Calculated properties

Y3Ir2Pd (C2/m), platinum-on-palladium substitution (Pt_{Pd}), substituted fraction x = 1/4 by DFT-PBEsol => substitution energy -0.52 eV
HfZr3NbN5 (I4mm), selenium-on-nitrogen substitution (Se_{N}) (next to 4 Hf, 1 Nb and 1 Zr), substituted fraction x = 1/25 by DFT (r2SCAN) (remark: doubtful) => substitution energy 4.33 eV
ZrNb2Si2C5 (P3m1), phosphorus-on-silicon substitution (P_{Si}) (site 2 of 2), substituted fraction x = 1/8 by optB86b-vdW (remark: doubtful: it includes the strain energy of another functional's geometry) => substitution energy 1.06 eV
AuSnSb (F-43m), bismuth-on-antimony substitution (Bi_{Sb}), substituted fraction x = 1/8 by DFT-PBEsol => substitution energy -0.04 eV
KTlTe2 (I4/mcm), tin-on-thallium substitution (Sn_{Tl}), substituted fraction x = 1/8 by DFT (r2SCAN) (remark: doubtful) => substitution energy -0.23 eV
Nb4O5 (P4_2/nmc), bismuth-on-niobium substitution (Bi_{Nb}), substituted fraction x = 1/16 by DFT (r2SCAN) => substitution energy 5.03 eV
YScIn6 (P4/mmm), Pb substituting for In (next to 8 In and 4 Y), 1 in 24 by DFT-PBEsol => substitution energy 0.24 eV
AgTeO3 (P2_1/m), mercury-on-silver substitution (Hg_{Ag}) (6-fold site), substituted fraction x = 1/8 by DFT-PBEsol => substitution energy 0.39 eV